1. Al₂S₃ (aluminium sulfide) (space group R-3c), (0001) surface plane, d_slab = 8.2 Å: DFT (r2SCAN) electron affinity 4.49 eV
2. Hg₂MgSeTe₂ (100) (space group I-4m2), d_slab = 4.6 Å: PBEsol+D3(BJ) electron affinity 4.25 eV
3. Li3Cl2I (space group I4/mmm), (110) surface, 13.7 Å film: DFT (LDA) electron affinity 1.81 eV
4. LiAgSe (space group P21), (100) surface, 12.3 Å film: DFT-PBEsol electron affinity 3.65 eV
5. zinc-blende ZnTe (110), d_slab = 8.7 Å: DFT-PBE electron affinity 3.50 eV; vs measured: ZnTe (zincblende, F-43m): electron affinity = 3.53 eV
6. SnSe2, sheet: DFT-PBE electron affinity 5.15 eV
7. Al2O3 (space group R-3), (11-20) surface, 9.7 Å film: PBE+D3(BJ) electron affinity 3.65 eV; vs measured: Al2O3 (phase not stated): electron affinity = 1 eV
8. GeSb₂Te₄ (GST124), Bi_{Sb} defect (site 1 of 2) in a sheet, 1 out of 8: DFT (r2SCAN) (remark: doubtful) electron affinity 4.14 eV
9. silicon-I (001), H-terminated 5.4 Å slab: r2SCAN+rVV10 electron affinity 3.31 eV
10. ordered Mg₀.₅Zn₀.₅Se (10-10) (space group R-3m), d_slab = 7.7 Å: DFT-PBEsol electron affinity 4.64 eV
11. As₂O₃ (arsenic(III) oxide) (space group Fdd2), nanosheet, 2 ML: r2SCAN+rVV10 electron affinity 2.06 eV
12. AlB₂P₃ (11-20) (space group P3m1), d_slab = 3.4 Å: DFT-PBEsol electron affinity 4.21 eV
13. chalcopyrite ZnGeP2 (space group I-42d), (110) surface, 7.8 Å film: DFT-PBE electron affinity 4.62 eV; vs measured: ZnGeP2 (I-42d): electron affinity = 3.5 eV
14. rock-salt cadmium oxide (001), d_slab = 18.8 Å: r2SCAN+D3(BJ) electron affinity 4.79 eV
15. Mg₂SnO₄ (magnesium orthostannate) (space group Pbam), (100) surface plane, d_slab = 5.2 Å: DFT-PBE electron affinity 4.56 eV
16. ordered Mg₀.₅Zn₀.₅O (10-10) (space group R-3m), d_slab = 5.3 Å: DFT-PBE electron affinity 3.80 eV